Simulation summary

When ZrSn2 (Fddd) is calculated with r²SCAN, the volume is 23 A^3/atom.
When CrFe2Ni6 (#69) is calculated with r²SCAN, the volume is 11 A^3/atom.